First-principles data

Compound & Space group & Case & Functional & Remark & ¹⁷⁷Hf isotropic hyperfine parameter a$_{iso}$ [MHz] & Dipolar ¹⁷⁷Hf hyperfine coupling constant T (A∥ = a$_{iso}$ + 2T) [MHz] \\
\hline
monoclinic HfO2 & P21/c & Tc on Hf's site, charge 0, spin 3/2, about C1 symmetry, nucleus: Hf with 7 O at 2.05 to 2.27 Å, 3.35 Å from the atom with the most spin & r2SCAN on HSE06 geometries & hardly checked against measurements for such a metal; the isotropic part lacks core polarization & 6.66 & 0.34 \\